We ran SCAN on Sr2AlBiO6 (I4/m) (remark: doubtful) and found that its directional harmonic mean hole mass ⟨1/m_h*⟩⁻¹ is 1.240 m0.
When SrYZn2Ga2 (P-3m1) is calculated with DFT (r2SCAN), the B_0 is 57 GPa.